Simulation summary

Task: estimate the HSE06 hybrid DFT result for the (001) surface of dibarium trisilicate (Ba2Si3O8) (P21/c) (top layer O, then Ba, 2 O, BaSi, O, 2 O, Si, 2 O, Si, Si, 2 O, Si, 2 O, O, BaSi and O, from the bulk band edges).
Answer: ionization potential 6.4 eV

Q: What does r2SCAN meta-GGA give for the (11-20) surface of NaTb(SO4)2·H2O (P3121) (ending in 2 H over O (out of 3 O) and 2 O, from the bulk band edges) (remark: 4f levels left out)?
A: The ionization potential is 7.5 eV.

Q: What does HSE06 hybrid DFT give for the (110) surface of sodium triniobate (NaNb3O8) (Ibam) (top layer O, then O and 2 O, from the bulk band edges)?
A: The ionization potential is 9.2 eV.

Q: What does r²SCAN+U give for manganese metagermanate ilmenite(10-11) surface (top layer O, then Ge, from the bulk band edges)?
A: The ionization potential is 7.0 eV.

Q: What does HSE06 hybrid DFT give for LuYO3(11-1) surface (C2) (top layer O, then LuO, O and 2 Y, from the bulk band edges)?
A: The ionization potential is 5.8 eV.

Q: What does HSE06 hybrid DFT give for the (10-17) surface of Li16Ta2ON8 (R-3) (ending in N (out of LiTaN2) over Li, half a plane of Li, half a plane of Li, N, LiTaN (out of LiTaN2) and 2 Li, from the bulk band edges)?
A: The ionization potential is 4.9 eV.

Q: What does HSE06 hybrid DFT give for LiCaUF8(101) surface (I-4) (top layer F, then F and F, from the bulk band edges)?
A: The ionization potential is 9.6 eV.

Task: estimate the r2SCAN meta-GGA result for the (010) surface of Mg3SeS2 (Immm) (ending in Mg3SeS2 over Mg3SeS2, from the bulk band edges).
Answer: ionization potential 5.3 eV

Task: estimate the r2SCAN meta-GGA result for the (010) surface of Y2Cu2O5 (Pnma) (ending in Y over 2 O, from the bulk band edges).
Answer: ionization potential 3.5 eV

Task: estimate the r²SCAN+U result for the (01-15) surface of delafossite CuFeO2 (R-3m) (ending in half a plane of Cu over O, from the bulk band edges).
Answer: ionization potential 5.0 eV

Q: What does r2SCAN meta-GGA give for monoclinic copper germanium sulphide(010) surface (top layer CuGeS2, then Cu2S2, from the bulk band edges)?
A: The ionization potential is 5.2 eV.

Task: estimate the HSE06 hybrid DFT result for the (10-10) surface of La3AgSnS7 (P63) (ending in half a plane of Ag over 2 S, from the bulk band edges).
Answer: ionization potential 5.5 eV

Q: What does r2SCAN meta-GGA give for Cu2InO4(211) surface (I41/a) (top layer Cu, then O, from the bulk band edges)?
A: The ionization potential is 5.7 eV.

Q: What does HSE06 hybrid DFT give for La11Y5O24(110) surface (C2) (top layer LaO2, then Y2O2, LaO2 and LaO3, from the bulk band edges)?
A: The ionization potential is 5.5 eV.

Q: What does HSE06 hybrid DFT give for alpha-zinc metaphosphate(010) surface (top layer 2 O, then Zn, from the bulk band edges)?
A: The ionization potential is 11.2 eV.

Task: estimate the r2SCAN meta-GGA result for the (110) surface of PbTeO3 (P41) (ending in half a plane of Pb2Te2 over 2 O, from the bulk band edges).
Answer: ionization potential 6.0 eV

Task: estimate the r2SCAN meta-GGA result for SrGa2Sb2O7(10-14) surface (R32) (top layer O, then Ga, O and SbO, from the bulk band edges).
Answer: ionization potential 6.2 eV

Q: What does HSE06 hybrid DFT give for ordered Hg0.5Cd0.5S(11-20) surface (R3m) (top layer HgCdS2, then HgCdS2, from the bulk band edges)?
A: The ionization potential is 6.3 eV.

Task: estimate the HSE06 hybrid DFT result for the (100) surface of SrLaO2(O2) (Cm) (top layer O, then O, O and Sr, from the bulk band edges).
Answer: ionization potential 6.1 eV

Q: What does r²SCAN+rVV10 give for the (001) surface of Cs6GaSb3 (P21/m) (ending in Cs over Cs and Sb, from the bulk band edges)?
A: The ionization potential is 1.9 eV.

Task: estimate the r²SCAN+U result for K6Co2O5(110) surface (P42/mnm) (top layer CoO2, then 4 K, from the bulk band edges).
Answer: ionization potential 2.6 eV

Task: estimate the r²SCAN+rVV10 result for Rb3BAs2(11-1) surface (C2/c) (top layer Rb, then As, from the bulk band edges).
Answer: ionization potential 3.0 eV

Q: What does HSE06 hybrid DFT give for CaCu2F9(01-11) surface (P321) (top layer half a layer of F, then F and F, from the bulk band edges) (remark: The work function lies outside the usual range, so it may be wrong; The electron affinity lies outside the usual range, so it may be wrong)?
A: The ionization potential is 9.7 eV.

Q: What does r2SCAN meta-GGA give for the (001) surface of W11MoO36 (Pmmm) (ending in half a plane of O over O, W2O2, O, 2 O, WO, 2 O, O, W2O2, O, 2 O, WO, 2 O, O, W2O2, O, 2 O and WO, from the bulk band edges)?
A: The ionization potential is 7.7 eV.